Calculated properties

At the LAK ΔSCF on r2SCAN geometries level, an O atom (of a hydroxyl; neighbours In at 2.15 Å (which has 5 O), In at 2.16 Å (5 O), In at 2.33 Å (6 O); H at 0.968 Å; 0.97 Å from the defect) at interstitial H (charge +1; as a hydroxyl; nearest metals In at 2.7 Å, In at 2.7 Å, In at 2.9 Å, Zn at 3.1 Å and In at 3.1 Å) in amorphous In-Ga-Zn-O (In:Ga:Zn = 10:1:1) (remark: a learned potential made the glass; without the cell's charged background, about 0.2 eV higher per unit of positive charge) shows an O 1s XPS binding energy shift vs. the mean over O atoms in the defect-free film of 2.12 eV.
At the rev-vdW-DF2 level, gaseous Ag3(C10H10F7N2)3 (C10H10F7N2 has SMILES CC(C)(C)c1cc(C(F)(F)C(F)(F)C(F)(F)F)n[n-]1) (from the crystal with space group P21/c, 4 formula units per primitive cell, an ordered model of a disordered crystal) shows an electric dipole moment of 0.84 D and an average silver–nitrogen bond length of 2.072 angstrom.